Calculated properties

[PBEsol on HSE06 geometries] hexagonal La2O3 in #164, nickel-on-lanthanum substitution (NiLa), charge -2, spin 1/2, about C1 symmetry, nucleus: Ni with 3 O at 1.94 to 2.10 Å and 2 La at 3.00 to 3.02 Å, part of the defect and with the most spin (remark: not checked against measurements): quadrupole coupling eQVzz/h of ⁶¹Ni = 41.9 MHz
[HSE] 2H-AlN, nickel-on-aluminum substitution (NiAl), charge -1, spin 1, about Cs symmetry, nucleus: Ni with 4 N at 2.01 to 2.03 Å, part of the defect and with the most spin (remark: not checked against measurements): quadrupole coupling eQVzz/h of ⁶¹Ni = -32.1 MHz, field-gradient asymmetry η = 0.67